Computed values

Compound	Symmetry	System	Functional	Largest principal value of the long-wavelength refractive index n∞	WDD single-effective-oscillator energy Eo [eV]
zircon-type ZrSiO4	-	gap: G0W0	r2SCAN with the gap of G0W0@r2SCAN, with independent particles	1.88	12.3
beta-BaB4O7	-	-	r2SCAN with the gap of HSE06, with independent particles	1.74	15.1
monoclinic ZrMgY2S6	#14	-	r2SCAN+rVV10 with the gap of HSE06, with independent particles	2.68	5.3
rhombohedral B22P4S3	#166	-	r2SCAN with the gap of HSE06, with independent particles	2.66	6.8
zinc-blende AlP	F-43m	-	r2SCAN with the gap of HSE06, with independent particles	2.69	5.9
monoclinic Al3Ga2B3O12	#14	-	r2SCAN with the gap of HSE06, with independent particles	1.73	14.4
rhombohedral ZnCdTeSe	#160	-	r2SCAN with the gap of HSE06, with independent particles	2.60	4.9
monoclinic LaSiBO5	#7	-	r2SCAN with the gap of HSE06, with independent particles	1.76	12.5
rhombohedral TiScLaBaO6	#146	gap: G0W0	r2SCAN with the gap of G0W0@r2SCAN, with independent particles	2.12	9.1
rhombohedral B22P3S4	#166	gap: G0W0	r2SCAN with the gap of G0W0@r2SCAN, with independent particles	2.52	8.2
triclinic Sn3TiHf4O16	#1	-	r2SCAN with the gap of HSE06, with independent particles	2.06	9.6
SnGe2O6	C2/c	-	r2SCAN with the gap of HSE06, with independent particles	1.77	10.3
rhombohedral InLiS2	#166	gap: G0W0	r2SCAN with the gap of G0W0@r2SCAN, with independent particles	2.41	6.9